HSE06@PBE run on Al3PAs2 (I-4m2), -0.75% uniaxial strain along [100] finished: theoretical smallest direct gap = 2.505 eV
DFT-PBE run on CuBiO3 (R-3c) finished: formation energy = -0.7 eV/atom
DFT-PBE run on Rb2PbSnI6 (P4/mmm) finished: density = 4.107 g/cm³, mean distance to the nearest neighbour = 3.409 Å, lattice constant a = 6.337 Å, lattice constant c = 12.67 Å, mean distance from the Rb site to its 12 nearest neighbours = 4.481 Å
DFT (LDA) run on NiAl2 (P-3m1) finished: volume = 13 Å³/atom
MACE-MPA-0 (machine-learned potential) run on CoNiSn4 (P4/nmm) finished: bulk modulus = 81 GPa
DFT-PBEsol run on Mo2SSe3 (P3m1), +2% biaxial strain in the (0001) plane, other dimensions held finished: theoretical band gap = 0.4 eV
DFT-PBEsol run on WMoCSi (P3m1) finished: formation energy = -0.1 eV/atom
DFT-PBE run on tantalum niobium nitride TaNb2N3 (C2/m), at 7.5 GPa finished: volume = 11 Å³/atom